Within r2SCAN, MnNiV2O7 (space group C2, no. 5) (under uniaxial strain of -1.5% in the [001] direction) (remark: not the ground state) is found to have a calculated Eg of 0.84 eV. LaInHgS3 (space group Cmcm, no. 63) was studied in HSE06, where its calculated Eg equals 1.27 eV. Within r²SCANh, Ag2ZnSiS4 (space group Pc) (at 6 GPa) is found to have a calculated Eg of 3.17 eV. Measurements on Ag2ZnSiS4 (Pc) at ambient pressure find an optical gap of 3.28 eV. Na2CaHfTe4 (space group P2/m, no. 10) (under biaxial strain of +2% in the (010) plane) was studied in HSE06, where its calculated Eg equals 0.81 eV. ordered Cd0.6Zn0.4Se0.6Te0.4 (space group Cm, no. 8) (under uniaxial strain of -1.5% in the [100] direction) was studied in GW (G0W0 from PBEsol), where its calculated Eg equals 1.18 eV. C6H6N4O2 (space group P-1) (+2% biaxial strain in the (100) plane) was studied in r²SCAN+rVV10, where its calculated Eg equals 2.62 eV. Within HSEsol, Li9NO3 (space group Pm-3m, no. 221) is found to have a calculated Eg of 4.37 eV. Hf3Si5Ge (space group C2) (on the lattice of Ti3Si5Ge) was studied in PBEsol, where its calculated Eg equals 0.00 eV.